Computed values

1. Cl2FHKV in Pmmm: SevenNet-0 (machine-learned potential) bulk modulus 34 GPa
2. AlB2LaO6 in R-3: MACE-MPA-0 (machine-learned potential) (remark: without LO-TO splitting) highest zone-center phonon frequency 1201 cm-1
3. Ag2Ga3Y2 in C2/m: r²SCAN volume 20.1 Å³/atom
4. As2Se2TiZr in Imm2: r²SCAN theoretical band gap 0.00 eV
5. orthorhombic inverse perovskite Ca3OSi in Pnma: HSE longest distance from Si to its first shell of neighbours 3.572 Å
6. NbRu2CoAl2 in Pmma: r2SCAN+rVV10 volume 13.6 Å³/atom
7. Al4NiRhRu2 in P4mm: HSE (remark: without LO-TO splitting) highest zone-center phonon frequency 409 cm-1
8. HfO4Ta in P4/nmm, external pressure of 10 GPa: r²SCAN change in volume -3.163 %
9. ReS4Se2W2 in Cm, external pressure of 2 GPa: r2SCAN+D3(BJ) density of states within about 0.2 eV of the Fermi level 0.476 states/eV per atom
10. HNaSn in P21/m: GGA-PBEsol bulk modulus 21 GPa
11. Al3NbO7 in Pnma: GGA-PBEsol density 3.436 g/cm³, mean distance to the nearest neighbour 1.759 Å, lattice constant a 7.378 Å, lattice constant b 9.768 Å, lattice constant c 7.667 Å, mean distance from the Al site to its first shell of neighbours 2.262 Å
12. In2Nb5Sn in I4/mmm: r²SCAN formation energy -0.09 eV/atom